Formula & Space group & Method & Result \\
\hline
MgVMo3N6 & P6322 & DFT-r2SCAN & G 184 GPa; elastic modulus 446 GPa \\
LiMg₂N₇Si₄ & P2₁ & DFT-HSE06 & volume 10 Å3/atom \\